Computed values

When AgF₄Fr₂ in Cmce, no. 64 is calculated with r2SCAN shifted to the HSE06 gap, the calculated absorption onset energy minus bandgap is 0.49 eV, the E_onset (direct absorption, α = 10/μm) is 3.00 eV, the direct absorption coefficient at 589 nm is 0.00 per μm and the ideal PCE at 0.5 μm absorber thickness (direct transitions only) is 3.7 %. We ran r2SCAN+rVV10 shifted to the HSE06 gap on SrSn2Se3 in P-3m1 and found that its calculated absorption onset energy minus bandgap is 0.52 eV, its E_onset (direct absorption, α = 10/μm) is 2.01 eV, its direct absorption coefficient at 589 nm is 13 per μm and its ideal PCE at 0.5 μm absorber thickness (direct transitions only) is 18.1 %. We ran r2SCAN shifted to the HSE06 gap on Bi₂Hf₂Ni₄Sb₂Zr in I4̄2m, no. 121 and found that its calculated absorption onset energy minus bandgap is 0.72 eV, its E_onset (direct absorption, α = 10/μm) is 1.60 eV, its direct absorption coefficient at 589 nm is 61 per μm and its ideal PCE at 0.5 μm absorber thickness (direct transitions only) is 10.5 %. When Tl2O in R-3m is calculated with r2SCAN+rVV10 shifted to the HSE06 gap, the calculated absorption onset energy minus bandgap is 0.24 eV, the E_onset (direct absorption, α = 10/μm) is 1.29 eV, the direct absorption coefficient at 589 nm is 29 per μm and the ideal PCE at 0.5 μm absorber thickness (direct transitions only) is 24.5 %. We ran r2SCAN shifted to the HSE06 gap on Cu₃O₆P in Cmc2₁, no. 36 and found that its calculated absorption onset energy minus bandgap is 0.17 eV, its E_onset (direct absorption, α = 10/μm) is 2.70 eV, its direct absorption coefficient at 589 nm is 0.00 per μm and its ideal PCE at 0.5 μm absorber thickness (direct transitions only) is 8.9 %. We ran r2SCAN+U+rVV10 shifted to the HSE06 gap on Cl₆NaTl₃V in R3̄m, no. 166 and found that its calculated absorption onset energy minus bandgap is 0.54 eV, its E_onset (direct absorption, α = 10/μm) is 5.41 eV, its direct absorption coefficient at 589 nm is 0.00 per μm and its ideal PCE at 0.5 μm absorber thickness (direct transitions only) is 2.7 %. We ran r2SCAN shifted to the HSE06 gap on Ag₃O₄P in Pmn2₁, no. 31 and found that its calculated absorption onset energy minus bandgap is 0.71 eV, its E_onset (direct absorption, α = 10/μm) is 3.67 eV, its direct absorption coefficient at 589 nm is 0.00 per μm and its ideal PCE at 0.5 μm absorber thickness (direct transitions only) is 8.3 %. We ran r2SCAN+rVV10 shifted to the HSE06 gap on K3MnSc3Se8 in R-3m and found that its calculated absorption onset energy minus bandgap is 0.28 eV, its E_onset (direct absorption, α = 10/μm) is 2.36 eV, its direct absorption coefficient at 589 nm is 6.9 per μm and its ideal PCE at 0.5 μm absorber thickness (direct transitions only) is 11.4 %.